Computed values

r2SCAN+rVV10 gives the etch step (*Si)2SiF2 + Cl2(g) → (*Si)SiClF2 + *SiCl (Cl2 breaking the Si-Si back bond; once the site has reacted with 1 F2) on Si(100)-(2×1), with one F on each dimer atom (1.18 nm² cell) a change in the cell's outward dipole (at the transition state, from the surface before the step) of -0.20 e Å.